{"formula": "tetragonal LaOF", "sg": "P4/nmm", "case": "-2.4% uniaxial strain along [110]", "xc": "PBEsol", "total (electronic + ionic) dielectric constant": 14.1}
{"formula": "HgZnSSe", "sg": "P3m1", "case": "-0.8% biaxial strain in the (0001) plane", "xc": "LDA", "atomic volume [Å³ per atom]": 23.0}
{"formula": "BiSbO4", "sg": "Cmmm", "xc": "HSE06@PBE", "computed band gap [eV]": 1.84}
{"formula": "YSc2InN4", "sg": "P4mm", "case": "at 5 GPa", "xc": "revPBE", "CBM effective mass [m_e]": 0.27}
{"formula": "In2S3", "sg": "R-3c", "xc": "PBE", "CBM effective mass [m_e]": 0.08}
{"formula": "LaSiGeTaO8", "sg": "I-4m2", "case": "+0.75% biaxial strain in the (100) plane", "xc": "AM05", "computed band gap [eV]": 2.99}
{"formula": "Cs6ZnSnSe6", "sg": "Cm", "case": "on the lattice of Cs6ZnSnS6", "xc": "PBE", "remark": "doubtful", "mh* (harmonic average over directions) [m_e]": 2.076}
{"formula": "CsCl-type CsAu", "sg": "Pm-3m", "case": "at 2 GPa", "xc": "PBEsol", "mh* (harmonic average over directions) [m_e]": 0.089}